When Sr2Cu2GeSi (space group P4mm) is calculated with revTPSS (remark: doubtful: it includes the strain energy of another functional's geometry), the ΔHf is -0.37 eV/atom.
When Y2CuZnAs2O2 (space group P-4m2) (+1.6% biaxial strain parallel to (110)) is calculated with r2SCAN+D3(BJ), the mean density of states in a window of roughly ±0.2 eV centred on EF is 0.176 states/eV per atom, the energy difference ΔE with respect to the unstrained lattice is 4.163 meV/atom and the average in-plane normal stress (+ tensile, − compressive) is 2.451 GPa.
We ran HISS on NbTi3C2Si2 (space group Pmm2) and found that its calculated energy gap is 0.00 eV.
We ran r²SCAN on BaSr3Ca2S6 (space group Cm) and found that its average electronic part of the relative permittivity is 4.426 and its polarization-averaged long-wavelength refractive index is 2.104.
When CuZr2As3 (space group P-4m2) is calculated with PBEsol, the average volume per atom is 17.9 Å³/atom.
We ran PBEsol on YRhInGa4 (space group P4/mmm) and found that its average volume per atom is 18.5 Å³/atom.
When SrBr2 (space group Fm-3m) (with the lattice vectors of BaBr2) is calculated with HSE06+BSE, the refractive index at 589 nm including excitonic effects is 1.958.
When InGa2Ge (space group P4/mmm) is calculated with OFR2 (remark: doubtful), the mean density of states in a window of roughly ±0.2 eV centred on EF is 0.381 states/eV per atom and the average electron speed at the Fermi level is 11.83 10⁵ m/s.
We ran PET-MAD-S 1.6 (machine-learned potential) on AuSbO4 (space group I-4) and found that its stiffness matrix element C44 is 18.10 GPa, its Poisson's ratio (Voigt–Reuss–Hill average) is 0.348, its isotropic aggregate VP is 3.067 km s⁻¹, its transverse sound velocity vt of the polycrystalline aggregate is 1.482 km s⁻¹ and its ΘD (elastic) is 200.7 K.
We ran r2SCAN+D3(BJ)-ATM on ZrNb3O6 (space group R-3) and found that its average electronic part of the relative permittivity is 6.374 and its polarization-averaged long-wavelength refractive index is 2.525.
When Sr4CaS5 (space group I4/mmm) is calculated with PBEsol, the static k value is 12.2.
We ran PBEsol on Nb2Se5 (space group C2/m) (remark: without LO-TO splitting) and found that its ω_max(Γ) is 359 1/cm.